Simulation summary

1. BaS3 (barium trisulfide) in Aea2, +1.2% strain applied along the [010] axis: r²SCAN elastic strain energy 0.337 meV per atom, uniaxial stress (tension positive) 0.324 GPa